- Ag (Fm-3m), free-standing 0.47 nm diameter [111] nanowire, 7 atoms per repeat: r2SCAN (remark: not checked against measurements; magnetic here, unlike the bulk, perhaps spuriously) per-atom excess energy E$_{exc}$ vs. bulk (0 K) 1.149 eV/atom, excess energy per unit nominal surface area at 0 K 1.24 J/m^2
- Os (P6$_3$/mmc, #194), freestanding nanowire (growth direction [0001], diameter 0.64 nm), 10 atoms per repeat: r2SCAN (remark: not checked against measurements; magnetic here, unlike the bulk, perhaps spuriously) per-atom excess energy E$_{exc}$ vs. bulk (0 K) 2.249 eV/atom, excess energy per unit nominal surface area at 0 K 4.13 J/m^2
- Co (Fm$\bar{3}$m, #225), freestanding nanowire (growth direction [100], diameter 0.59 nm), 9 atoms per repeat: PBEsol (remark: not checked against measurements) per-atom excess energy E$_{exc}$ vs. bulk (0 K) 1.444 eV/atom, excess energy per unit nominal surface area at 0 K 3.27 J/m^2
- Ta (Im$\bar{3}$m, #229), freestanding nanowire (growth direction [100], diameter 1.32 nm), 25 atoms per repeat: PBEsol on rescaled r²SCAN geometries (remark: not checked against measurements) per-atom excess energy E$_{exc}$ vs. bulk (0 K) 0.943 eV/atom, excess energy per unit nominal surface area at 0 K 2.80 J/m^2
- RuAl (Pm$\bar{3}$m, #221), unsupported 3.01-nm-thick nanosheet with (111) faces, made, 35 atomic layers, both faces Al-terminated: RPBE on rescaled r²SCAN geometries (remark: not checked against measurements) energy per atom relative to the bulk crystal at 0 K (excess atoms referenced to Al metal) 0.095 eV/atom, excess energy normalised by nominal surface area (T = 0 K, extra atoms referred to aluminum metal) 1.69 J/m^2
- Rh (Fm$\bar{3}$m, #225), unsupported 0.27-nm-thick nanosheet with (110) faces, made, 2 atomic layers: RPBE on rescaled r²SCAN geometries (remark: not checked against measurements) per-atom excess energy E$_{exc}$ vs. bulk (0 K) 1.118 eV/atom, excess energy per unit nominal surface area at 0 K 1.71 J/m^2
- RhSi (P2$_1$3, #198), freestanding nanowire (growth direction [111], diameter 0.75 nm), 28 atoms per repeat, as Rh14Si14: r2SCAN (remark: not checked against measurements; partly reconstructed from the ideal cut) per-atom excess energy E$_{exc}$ vs. bulk (0 K) 0.897 eV/atom, excess energy per unit nominal surface area at 0 K 2.10 J/m^2
- Ni$_2$Si (Pnma, #62), freestanding nanowire (growth direction [010], diameter 0.47 nm), 6 atoms per repeat, as Ni4Si2: PBEsol on rescaled r²SCAN geometries (remark: not checked against measurements) per-atom excess energy E$_{exc}$ vs. bulk (0 K) 1.413 eV/atom, excess energy per unit nominal surface area at 0 K 2.50 J/m^2
- Pd$_2$Si (P$\bar{6}$2m, #189), unsupported 0.65-nm-thick nanosheet with (11$\bar{2}$0) faces, made, 10 atomic layers, unlike faces with the top one Pd-terminated and cut 0.44 Å above the next Pd layer: PBEsol on rescaled r²SCAN geometries (remark: not checked against measurements) per-atom excess energy E$_{exc}$ vs. bulk (0 K) 0.494 eV/atom, excess energy per unit nominal surface area at 0 K 1.83 J/m^2
- CoAl (Pm-3m), free-standing 1 nm thick (110) film, 5 atomic layers: RPBE on rescaled PBEsol geometries (remark: not checked against measurements) per-atom excess energy E$_{exc}$ vs. bulk (0 K) 0.289 eV/atom, excess energy per unit nominal surface area at 0 K 1.99 J/m^2
- CoSi (P2$_1$3, #198), freestanding nanowire (growth direction [100], diameter 0.65 nm), 14 atoms per repeat, as Co7Si7: RPBE on rescaled r²SCAN geometries (remark: not checked against measurements; partly reconstructed from the ideal cut) per-atom excess energy E$_{exc}$ vs. bulk (0 K) 0.833 eV/atom, excess energy per unit nominal surface area at 0 K 2.01 J/m^2
- IrAl (Pm$\bar{3}$m, #221), freestanding nanowire (growth direction [111], diameter 0.57 nm), 10 atoms per repeat, as Al5Ir5: PBEsol on rescaled r²SCAN geometries (remark: not checked against measurements) per-atom excess energy E$_{exc}$ vs. bulk (0 K) 1.665 eV/atom, excess energy per unit nominal surface area at 0 K 2.86 J/m^2
- TaAs (I4$_1$md, #109), unsupported 1.12-nm-thick nanosheet with (112) faces, made, 10 atomic layers, unlike faces with the top one Ta-terminated: r2SCAN (remark: not checked against measurements; magnetic here, unlike the bulk, perhaps spuriously) per-atom excess energy E$_{exc}$ vs. bulk (0 K) 0.373 eV/atom, excess energy per unit nominal surface area at 0 K 1.93 J/m^2
- TiN (Fm$\bar{3}$m, #225), freestanding nanowire (growth direction [100], diameter 0.59 nm), 12 atoms per repeat, as Ti6N6: RPBE on rescaled r²SCAN geometries (remark: not checked against measurements) per-atom excess energy E$_{exc}$ vs. bulk (0 K) 0.608 eV/atom, excess energy per unit nominal surface area at 0 K 1.47 J/m^2
- Mo (Im$\bar{3}$m, #229), freestanding nanowire (growth direction [111], diameter 0.94 nm), 12 atoms per repeat: RPBE on rescaled r²SCAN geometries (remark: not checked against measurements) per-atom excess energy E$_{exc}$ vs. bulk (0 K) 1.203 eV/atom, excess energy per unit nominal surface area at 0 K 2.84 J/m^2
- MoP (P-6m2), free-standing 4.93 nm thick (0001) film, 31 atomic layers, both faces Mo-terminated: RPBE on rescaled r²SCAN geometries (remark: not checked against measurements) energy per atom relative to the bulk crystal at 0 K (excess atoms referenced to Mo metal) 0.108 eV/atom, excess energy normalised by nominal surface area (T = 0 K, extra atoms referred to molybdenum metal) 2.93 J/m^2
- Au (Fm$\bar{3}$m, #225), unsupported 3.06-nm-thick nanosheet with (110) faces, made, 21 atomic layers: r2SCAN (remark: not checked against measurements) per-atom excess energy E$_{exc}$ vs. bulk (0 K) 0.077 eV/atom, excess energy per unit nominal surface area at 0 K 1.08 J/m^2
- Ir (Fm-3m), free-standing 0.77 nm thick (100) film, 4 atomic layers: RPBE on rescaled r²SCAN geometries (remark: not checked against measurements) per-atom excess energy E$_{exc}$ vs. bulk (0 K) 0.635 eV/atom, excess energy per unit nominal surface area at 0 K 2.69 J/m^2
- WC (P$\bar{6}$m2, #187), unsupported 0.99-nm-thick nanosheet with (0001) faces, made, 7 atomic layers, both faces W-terminated: PBEsol on rescaled r²SCAN geometries (remark: not checked against measurements) energy per atom relative to the bulk crystal at 0 K (excess atoms referenced to W metal) 0.476 eV/atom, excess energy normalised by nominal surface area (T = 0 K, extra atoms referred to tungsten metal) 3.66 J/m^2
- Al (Fm$\bar{3}$m, #225), unsupported 0.42-nm-thick nanosheet with (110) faces, made, 3 atomic layers: RPBE on rescaled r²SCAN geometries (remark: not checked against measurements) per-atom excess energy E$_{exc}$ vs. bulk (0 K) 0.434 eV/atom, excess energy per unit nominal surface area at 0 K 0.89 J/m^2
- TiSi (Pnma), free-standing 0.56 nm diameter [010] nanowire, 6 atoms per repeat, as Ti3Si3: PBEsol on rescaled r²SCAN geometries (remark: not checked against measurements) per-atom excess energy E$_{exc}$ vs. bulk (0 K) 1.594 eV/atom, excess energy per unit nominal surface area at 0 K 2.44 J/m^2
- Al$_3$Sc (Pm$\bar{3}$m, #221), unsupported 0.47-nm-thick nanosheet with (111) faces, made, 2 atomic layers: r2SCAN (remark: not checked against measurements) per-atom excess energy E$_{exc}$ vs. bulk (0 K) 0.636 eV/atom, excess energy per unit nominal surface area at 0 K 1.41 J/m^2
- W (Im$\bar{3}$m, #229), unsupported 0.22-nm-thick nanosheet with (110) faces, made, 1 atomic layer: RPBE on rescaled r²SCAN geometries (remark: not checked against measurements) per-atom excess energy E$_{exc}$ vs. bulk (0 K) 3.204 eV/atom, excess energy per unit nominal surface area at 0 K 3.55 J/m^2
- NiSi (Pnma, #62), unsupported 0.5-nm-thick nanosheet with (010) faces, made, 3 atomic layers: RPBE on rescaled r²SCAN geometries (remark: not checked against measurements) per-atom excess energy E$_{exc}$ vs. bulk (0 K) 0.487 eV/atom, excess energy per unit nominal surface area at 0 K 1.59 J/m^2